Simulation summary

Calculations on Cu₂ZnHg₃B₂Se₈ (C2, monoclinic) with DFT (PBEsol) yield a mixing energy relative to CuHg₂BSe₄ and CuZn₂BSe₄ in the I-4 structure of -1.415 meV per atom.